DFT results

Q: What does DFT (r2SCAN) give for Ti4Nb3Rh (space group Pmmm, #47)?
A: The Curie–Weiss temperature is -2.8 K.

Q: What does DFT (r2SCAN) give for TiMnSi (space group P-62m)?
A: The Curie–Weiss temperature is 458 K.

Q: What does DFT (r2SCAN) give for V2Pt (space group Fmmm, #69) (remark: The state that began with all its spins parallel has moments of quite other sizes, and lies 0.67 meV per spin above this order in r2SCAN, which is far less than in the model. So its spins don't follow the model, and none of these values can be relied on)?
A: The Curie–Weiss temperature is -217 K.

Q: What does DFT (r2SCAN) give for Ti5RuPd4 (space group P4/mmm, #123)?
A: The Curie–Weiss temperature is 253 K.

Q: What does DFT (r2SCAN) give for Ti2CuAl (space group P4/mmm, #123) (remark: With all its spins parallel, the crystal lies 3.8 meV per spin above this order in r2SCAN, which is far more than in the model. So its spins don't follow the model, and none of these values can be relied on)?
A: The Curie–Weiss temperature is 133 K.

Task: estimate the DFT (r2SCAN) result for ZrCrAl6 (space group P4/mmm, #123).
Answer: Curie–Weiss temperature 854 K

Task: estimate the DFT (r2SCAN) result for MnPF (space group P-1, #2).
Answer: Curie–Weiss temperature -53 K

Task: estimate the DFT (r2SCAN) result for Sc2ZrSn (space group P4/mmm, #123).
Answer: Curie–Weiss temperature 244 K

Q: What does DFT (r2SCAN) give for Co2PdGe2 (space group P4/mbm, #127)?
A: The Curie–Weiss temperature is -40 K, the maximum spin-wave velocity is 58 km/s and the minimum magnon velocity v_min is 43 km/s.

Task: estimate the DFT (r2SCAN) result for CoCr2Se4 (space group Fd-3m).
Answer: Curie–Weiss temperature -8.0 K

Q: What does r2SCAN+U give for Eu4Sb2O (space group I4/mmm)?
A: The Curie–Weiss temperature is 55 K.

Q: What does DFT (r2SCAN) give for Ba5Ru2O9Br2 (space group P63/mmc, #194) (remark: The state that began with all its spins parallel has moments of quite other sizes, and lies 304 meV per spin above this order in r2SCAN, which is far more than in the model. So its spins don't follow the model, and none of these values can be relied on)?
A: The Curie–Weiss temperature is -103 K.